Calculated properties

Within N12, germanium-site aluminum (site 5 of 8) in Sn3Ge8Si (No. 25) (on 1 of 16 sublattice sites) is found to have a computed HOMO-LUMO energy gap ΔEHL of 0.000 eV.

the Zr4GeSi (101) surface (No. 124) (film thickness 8.3 Å) was studied in r2SCAN, where its surface formation energy equals 2.03 J m⁻².

Within SevenNet-0 (machine-learned potential), carbon-site sulfur in V2GaC (No. 194) (on 1 of 8 sublattice sites) is found to have a substitutional energy of 0.46 eV.

Cs3K2AuAs2 (No. 166) was studied in r2SCAN (remark: doubtful), where its directionally averaged hole effective mass (harmonic mean) equals 1.099 m0.

the LaYInGa (110) surface (No. 216) (film thickness 10.5 Å) was studied in HSE06 (remark: doubtful: it includes the strain energy of another functional's geometry), where its surface formation energy equals 0.92 J m⁻².

CuAl2Se4 (No. 111) was studied in PBEsol, where its density of states N(E) averaged over approximately EF ± 0.4 eV equals 0.486 states/eV per atom.

Within HSE06, an atomically thin sheet of ZrSnPtS6 (No. 8) (2 layers thick) is found to have an ionization potential of 7.01 eV.

Within r2SCAN, thallium-site lead in a sheet of CaTlI3 (on 1 of 6 sublattice sites) is found to have a substitutional energy of 1.43 eV.

Within PBEsol, Hf2Au8Zn (No. 71) is found to have a lowest optical phonon frequency at Γ (imaginary shown as negative) of -34.68 cm⁻¹.

ZnIn2VO6 (No. 1) was studied in PBEsol, where its maximum spin magnetic moment on a single atom equals 0.769 Bohr magnetons.

Within HISS, the RuRh3Co2 (11-20) surface (No. 156) (film thickness 6.6 Å) (remark: doubtful: it includes the strain energy of another functional's geometry) is found to have a surface formation energy of 1.99 J m⁻².

Within r2SCAN, arsenic-site phosphorus in a sheet of InAsS3 (on 1 of 4 sublattice sites) is found to have an EA of 4.92 eV.

Within HSE06, the (001) surface of Pd5S2 (C2/c) (10.7 Å film) is found to have a density of states N(E) averaged over approximately EF ± 0.2 eV of 0.260 states/eV per atom.

An atomically thin sheet of MgCdI4 (No. 10) (2 layers thick) was studied in LDA, where its ionization potential equals 6.19 eV.

MgTi2Co3 (P4/mmm) was studied in rVV10, where its average volume per atom equals 13.6 Å^3/atom.

Neutral manganese on the arsenic site in CaMn2NAs (No. 63) (30 atoms per supercell) was studied in r2SCAN+rVV10 (remark: doubtful: the moment doesn't fit the electron count, so bands are partly filled on this k-mesh), where its cell spin magnetic moment equals 5.807 Bohr magnetons and its maximum spin magnetic moment on a single atom equals 3.695 Bohr magnetons.

Within r2SCAN, the (110) surface of TiRuRhAl (F-43m) (6.4 Å film) is found to have a work function of 4.49 eV.

the Ta3C2 (10-11) surface (No. 167) (film thickness 6.7 Å) was studied in PBEsol, where its density of states N(E) averaged over approximately EF ± 0.2 eV equals 0.603 states/eV per atom.

Within PBEsol+DMFT, TiCl2I (No. 63) is found to have a maximum dynamically screened moment of a d shell in the paramagnetic state of 0.531 Bohr magnetons, a highest instantaneous on-site magnetic moment of the d electrons of 1.431 Bohr magnetons and a m*/m_band of 1.544.

Within r2SCAN, the (010) surface of InGa4As4Sb (Cm) (8.2 Å film) is found to have a computed E_gap of 1.24 eV.

Pt2NiAg (R-3m) was studied in EAM (force field), where its GH equals 54.04 GPa, its Young's modulus (Voigt–Reuss–Hill average) equals 148.0 GPa, its C11 equals 320.9 GPa, its C12 equals 179.8 GPa, its C13 equals 131.0 GPa and its C33 equals 226.1 GPa.

Within PET-OMat-S (machine-learned potential), the PdNi3B2 (110) surface (No. 42) (film thickness 3.7 Å) (remark: doubtful: the cells may differ in a second way, such as a distortion that only some of them made, so their differences needn't come from the stated change) is found to have a surface formation energy of 1.62 J m⁻².

the MoCoP (100) surface (No. 62) (film thickness 11.5 Å) was studied in PBEsol, where its surface formation energy equals 3.30 J m⁻².

Within HSE06, a (11-20)-oriented film of SrSn2Ge2 (thickness t ≈ 10 Å (ordered-cell indices), Al substitution at the outermost Sn sites) is found to have a computed E_gap of 0.00 eV.